r2SCAN+rVV10 gives Sr2ZrPt3Sb4 (P-4m2, no. 115) ((001) biaxial strain, ε_∥ = +2.4%, ε_⊥ = 0) a density of states within about 0.2 eV of the Fermi level of 0.426 states/eV per atom. r2SCAN meta-GGA gives CmO2 (Fm-3m, no. 225) (-0.5% isotropic strain within the (111) plane) (remark: doubtful) a density of states within about 0.2 eV of the Fermi level of 0.591 states/eV per atom, a mean Fermi velocity of 2.010 10⁵ m/s and a spin polarisation near the Fermi level of 100 %. rMS-RPBEl gives ZnAuSb (P63mc, no. 186) (-1.5% isotropic strain within the (0001) plane) a density of states within about 0.2 eV of the Fermi level of 0.397 states/eV per atom. DFT (PBEsol) gives CoNi3Au3In3 (P3m1, no. 156) a density of states within about 0.2 eV of the Fermi level of 0.701 states/eV per atom, a spin polarisation near the Fermi level of -4.57 % and a largest spin moment on one atom of 0.162 μB. r2SCAN meta-GGA predicts that LaAg2Pb2 (I4/mmm, no. 139) has a density of states within about 0.2 eV of the Fermi level of 0.262 states/eV per atom. r2SCAN meta-GGA predicts that Zr2VGe6 (C222, no. 21) has a density of states within about 0.2 eV of the Fermi level of 0.354 states/eV per atom, a shear modulus (Hill average) of 92.68 GPa, a Young's modulus (Hill average) of 223.2 GPa, a Poisson's ratio (Hill average) of 0.204, a longitudinal speed of sound in a polycrystal of 5.844 km/s and a transverse speed of sound in a polycrystal of 3.564 km/s. TPSS predicts that BiVF6 (Fm-3m, no. 225) (remark: doubtful: the average over energy may be far from the value at the Fermi level itself, and can even change the other way) has a density of states within about 0.2 eV of the Fermi level of 1.008 states/eV per atom. DFT (PBEsol) gives CSi4 (Imm2, no. 44) a density of states within about 0.2 eV of the Fermi level of 0.090 states/eV per atom, a shear modulus (Hill average) of 72.45 GPa, a Young's modulus (Hill average) of 178.1 GPa, a Poisson's ratio (Hill average) of 0.229, a Vickers hardness (empirical estimate) of 10.94 GPa and a longitudinal speed of sound in a polycrystal of 8.763 km/s. TM gives Sc4TaCd5 (P4/mmm, no. 123) (remark: doubtful: the cell isn't fully relaxed) a density of states within about 0.2 eV of the Fermi level of 0.881 states/eV per atom. HSE06 hybrid DFT predicts that SrNi2Ga2 (I4/mmm, no. 139) (remark: doubtful: it relaxed to a cell whose proportions differ from the given one's by over 8%) has a density of states within about 0.2 eV of the Fermi level of 0.402 states/eV per atom. DFT (PBEsol) predicts that Zr3TiS (Pm-3m) has a density of states within about 0.2 eV of the Fermi level of 0.965 states/eV per atom. r2SCAN meta-GGA gives Sc2FeIr2CoAl2 (P-4m2) a density of states within about 0.2 eV of the Fermi level of 0.616 states/eV per atom, a spin polarisation near the Fermi level of -22.70 % and a largest spin moment on one atom of 2.390 μB.